{"formula": "H_ad on free-standing monolayer PdSe2 (pentagonal)", "xc": "rev-vdW-DF2", "favored charge state with the Fermi energy at the gap centre [e]": 0.00}
{"formula": "non-crystalline In–Ga–Zn oxide with [In]:[Ga]:[Zn] = 4:2:3", "case": "Ga atom (bonded to 5 O; to 4 O without the defect; 3.50 Å from the defect) at an O vacancy (charge +2; the missing O was bonded to 4 In; nearest metals In at 2.3 Å, In at 2.3 Å, In at 2.6 Å, In at 2.6 Å and In at 3.3 Å)", "xc": "DFT-r2SCAN", "remark": "such values missed their lab check; a learned potential made the glass", "⁷¹Ga quadrupolar coupling constant C_Q [MHz]": -23.5, "EFG asymmetry parameter η": 0.54}
{"formula": "Ni(tmeda)Cl2 adsorbed on Ni-terminated δ-Ni2Si(100) (axes b < a < c)", "case": "tmeda: tetramethylethylenediamine", "xc": "detailed balance with unit sticking on r²SCAN+rVV10//rev-vdW-DF2", "remark": "the same calculation in rev-vdW-DF2 missed its lab check on binding energies; may be bound too weakly, as this method favours another spin", "log10 of the desorption rate constant in s⁻¹ at 200 °C": -6.1, "log10 of the desorption rate constant in s⁻¹ at 300 °C": -2.0, "log10 of the desorption rate constant in s⁻¹ at 400 °C": 0.9}
{"formula": "TiRuGe", "sg": "Ima2", "case": "r2SCAN structure, axes c < a < b", "xc": "HSE06 + Boltzmann transport with a constant relaxation time", "remark": "the same calculation in r2SCAN missed its lab check on Hall coefficients for a constant mean free path; so anisotropic that a polycrystal's value can lie far from the mean", "ordinary low-field Hall coefficient RH for B ∥ a at 295 K (negative for electrons) [×10⁻¹⁰ m³/C]": -7.00, "ordinary Hall coefficient R0 at 295 K in a weak field parallel to b (negative for electron-like carriers) [×10⁻¹⁰ m³/C]": 10.3, "weak-field ordinary Hall constant at 295 K for a c-axis field (positive if hole-like) [×10⁻¹⁰ m³/C]": -6.76, "orientationally averaged weak-field ordinary Hall coefficient at 295 K [×10⁻¹⁰ m³/C]": -1.16}
{"formula": "the gas-phase dissociative electron attachment e⁻ + SiMeI3 → SiI3 + CH3⁻", "xc": "ωB97M-V//ωB97X-D3(BJ)", "remark": "not checked against measurements", "reaction threshold energy from thermochemistry at 0 K [eV]": 3.65}
{"formula": "amorphous ternary oxide containing indium and zinc in a mole ratio of 1 to 5", "case": "O atom (neighbours Zn at 1.94 Å (which has 4 O), Zn at 2.00 Å (4 O), Zn at 2.01 Å (4 O), Zn at 2.04 Å (4 O); 2.44 Å from the defect) at interstitial H (charge 0; as H on metal; nearest metals Zn at 1.7 Å, Zn at 1.8 Å, Zn at 2.9 Å, Zn at 3.2 Å and Zn at 3.2 Å)", "xc": "HSE06 on r²SCAN geometries", "remark": "a learned potential made the glass; this form is never the stable one in HSE06", "one-third of the trace of the ¹⁷O hyperfine tensor [MHz]": -52.0, "¹⁷O hyperfine coupling Axx (smallest-magnitude principal value) [MHz]": -20.0, "¹⁷O hyperfine principal value (intermediate in magnitude) [MHz]": -20.0, "¹⁷O HFC tensor principal value of greatest magnitude [MHz]": -114}
{"formula": "gaseous PtO", "xc": "ωB97M-V//PBE0-D3(BJ)", "multiplicity of the electronic ground state": 3}
{"formula": "adsorbate-free Mo(110) surface", "case": "ordered monolayer of the thiol C12H10S (R-SH → RS* + ½ H2, R = biphenyl-4-yl)", "xc": "r²SCAN+rVV10 on rev-vdW-DF2 geometries", "remark": "not checked against measurements; a small difference, which magnifies errors", "energy change per molecule added on taking the packing density from 3.58 to 4.09 per nm² (negative if energy is released) [eV]": -2.7, "energy change per molecule added on taking the packing density from 4.09 to 4.77 per nm² (negative if energy is released) [eV]": -3.8}
{"formula": "OH-terminated amorphous SiO2 (4.1 OH nm⁻²)", "case": "reaction [C4H12NSi]* + Ru(dmbd)(CO)3 → [C4H12NSi]Ru(dmbd)(CO)2* + CO (Ru(dmbd)(CO)3 = tricarbonyl(2,3-dimethylbutadiene)ruthenium) at a full inhibitor layer of bis(dimethylamino)dimethylsilane (bound by SiMe2(NMe2)2 + H* → SiC4H12N* + C2H7N; 2.1 per nm²), 1.45 nm² cell", "xc": "rev-vdW-DF2//r²SCAN+rVV10", "remark": "not checked against measurements; one patch of a glass that a learned potential made; the slab has a lower form", "reaction energy from the separated reactants to the adsorbed products [eV]": 0.58, "ΔE, separated reactants → separated products [eV]": 0.74}
{"formula": "OH-terminated amorphous Al2O3 (7.2 OH nm⁻²)", "case": "reaction benzaldehyde → benzaldehyde* (bound by its C and its O), 1.11 nm² cell", "xc": "ωB97M-V//r²SCAN+rVV10", "remark": "not checked against measurements; one patch of a glass that a learned potential made; the product is barely a minimum; the slab has a lower form", "reaction energy from the separated reactants to the adsorbed products [eV]": -0.30}
{"formula": "reaction Ni(CH3C(O)CHC(CH2)O)(acac)* → Ni(acac)* + CH3C(O)CHC(CH2)O* on Si-terminated NiSi2(111)", "case": "acac: acetylacetonate", "xc": "RPBE//rev-vdW-DF2", "remark": "this method puts whole depositions too far uphill", "reaction energy with each species adsorbed separately [eV]": -0.88}
{"formula": "aqueous equilibrium [Fe(H2O)6]³⁺ + C2H4O7P2⁴⁻ ⇌ [Fe(C2H5O7P2)(OH)(H2O)3]⁻ + 2 H2O", "case": "ligand, in any protonation state: 1-hydroxyethane-1,1-diphosphonate", "xc": "ωB97M-V/SMD//B3LYP-D4 with no outer waters", "remark": "this method missed its lab check; the method's mean absolute error on like measurements is 8.1 log units", "decadic logarithm of the complexation constant at 25 °C": 54.6, "standard Gibbs energy of reaction (ΔrG°) at 25 °C [kJ mol⁻¹]": -311.5}
{"formula": "O vacancy near the SiO2/4H-SiC(1-100) interface", "case": "4.6 Å into the amorphous SiO2 from interface 2, at a site bonded to 2 Si, Fermi level at the VBM of 4H-SiC, against O2 molecules", "xc": "DFT-r2SCAN", "remark": "one site in one model; not converged with the cell's size; not checked against measurements", "formation energy of the defect with charge q = +2 [eV]": 3.80}
{"formula": "atomic Al adsorbate/Ru(0001) system", "xc": "rev-vdW-DF2", "nearest-neighbour Al_ads–Ru_surf distance [Å]": 2.48}
{"formula": "Pd3In", "sg": "Pm-3m", "case": "(110) top surface, current in that plane and perpendicular to [001], single crystal with fully diffuse surfaces", "xc": "r²SCAN + a Boltzmann size-effect model", "remark": "not checked against measurements; its bulk resistivity comes from a calculation that missed its lab check", "ρ(295 K) of a square wire, w = h = 5 nm [μΩ cm]": 32.7, "ρ(295 K) of a square wire, w = h = 10 nm [μΩ cm]": 21.4, "ρ(295 K) of a square wire, w = h = 20 nm [μΩ cm]": 15.6}
{"formula": "bulk Si (Fd-3m) containing Al_Si defects at a site fraction of 1.85% (9.2×10²⁰ cm⁻³)", "case": "periodic array of neutral dopants, at the undoped r2SCAN lattice", "xc": "DFT-r2SCAN", "remark": "the same calculation in HSE06 missed its lab check", "change in conductivity effective mass on including SOC (pristine host, rigid-band model, same hole density) [%]": 1}